DFT results

With PET-MAD-S 1.6 (machine-learned potential), we obtain for RbLi2VO4 (I-42m) an elastic constant C44 of 15.20 GPa, a Poisson's ratio (Hill average) of 0.325, a longitudinal speed of sound in a polycrystal of 5.028 km/s, a transverse speed of sound in a polycrystal of 2.558 km/s and an elastic Debye temperature of 359.9 K.

With SevenNet-0 (machine-learned potential), we obtain for ScAuAg₂ (P4mm) an elastic constant C44 of 29.54 GPa and a Poisson's ratio (Hill average) of 0.401.

Calculations on Ni₂Cu₂InSn (I4mm) with MACE-MPA-0 (machine-learned potential) yield an elastic constant C44 of 38.41 GPa, a Poisson's ratio (Hill average) of 0.357, a longitudinal speed of sound in a polycrystal of 4.048 km/s, a transverse speed of sound in a polycrystal of 1.907 km/s and an elastic Debye temperature of 257.9 K.

Calculations on GaPbO₃ (P-31m) with GGA-PBEsol yield an elastic constant C44 of 10.71 GPa, a Poisson's ratio (Hill average) of 0.342, a longitudinal speed of sound in a polycrystal of 3.991 km/s, a transverse speed of sound in a polycrystal of 1.958 km/s and an elastic Debye temperature of 260.1 K.

With MACE-MPA-0 (machine-learned potential), we obtain for HfPtCuSi₂ (I-4m2) an elastic constant C44 of 67.57 GPa, a Poisson's ratio (Hill average) of 0.349, a longitudinal speed of sound in a polycrystal of 4.891 km/s, a transverse speed of sound in a polycrystal of 2.353 km/s and an elastic Debye temperature of 319.8 K.

Calculations on ZrAuRh (I4mm) with SevenNet-0 (machine-learned potential) yield an elastic constant C44 of 33.41 GPa and a Poisson's ratio (Hill average) of 0.437.

With GAM, we obtain for Cs5AgO2Te (P4/mmm) an elastic constant C44 of 4.82 GPa, a Poisson's ratio (Hill average) of 0.329, a longitudinal speed of sound in a polycrystal of 2.408 km/s, a transverse speed of sound in a polycrystal of 1.217 km/s and an elastic Debye temperature of 116.0 K.

With PET-OMAD-S (machine-learned potential), we obtain for MgYNO (P4/mmm) an elastic constant C44 of 112.5 GPa, a Poisson's ratio (Hill average) of 0.210, a longitudinal speed of sound in a polycrystal of 7.958 km/s, a transverse speed of sound in a polycrystal of 4.823 km/s and an elastic Debye temperature of 683.8 K.

With PET-OMAD-S (machine-learned potential), we obtain for MgHg2ZnS4 (R3m) an elastic constant C44 of 15.92 GPa, a Poisson's ratio (Hill average) of 0.364, a longitudinal speed of sound in a polycrystal of 3.897 km/s, a transverse speed of sound in a polycrystal of 1.802 km/s and an elastic Debye temperature of 212.6 K.

Calculations on AgInSnTe₄ (I-4) with MACE-MPA-0+D3(BJ) (machine-learned potential) yield an elastic constant C44 of 17.53 GPa, a Poisson's ratio (Hill average) of 0.326, a longitudinal speed of sound in a polycrystal of 2.712 km/s, a transverse speed of sound in a polycrystal of 1.379 km/s and an elastic Debye temperature of 142.8 K.

Calculations on CGeSi₄ (P3m1) with PET-OMAD-S (machine-learned potential) yield an elastic constant C44 of 50.25 GPa, a Poisson's ratio (Hill average) of 0.269, a Vickers hardness (empirical estimate) of 8.310 GPa, a longitudinal speed of sound in a polycrystal of 7.338 km/s, a transverse speed of sound in a polycrystal of 4.125 km/s and an elastic Debye temperature of 533.0 K.

Calculations on Zr4C2SbP (P-6m2) with PET-OMat-S (machine-learned potential) yield an elastic constant C44 of 101.8 GPa, a Poisson's ratio (Hill average) of 0.265, a longitudinal speed of sound in a polycrystal of 6.213 km/s, a transverse speed of sound in a polycrystal of 3.511 km/s and an elastic Debye temperature of 452.9 K.